SevenNet-0 (machine-learned potential) run on orthorhombic Zn2Pd3CdMg2 [Immm, no. 71] (remark: without LO-TO splitting) finished: highest optical phonon frequency at Γ = 228 cm^-1